Simulation summary

1. MgO (Fm-3m), B on Mg's site next to Sc on Mg's site, charge -1, spin 1/2, about Cs symmetry, nucleus: Mg with 6 O at 2.01 to 2.40 Å and 1 B at 2.33 Å, 2.33 Å from the atom with the most spin, mean of 2 alike: PBEsol on HSE06 geometries ²⁵Mg quadrupolar coupling constant CQ -2.54 MHz, spin density integrated over the atom's Voronoi cell 0.019 electrons